DFT results

When rhombohedral lanthanum palladium zinc oxide (La2PdZnO6) in R-3 is calculated with GGA-PBEsol, the bulk elastic modulus is 166 GPa.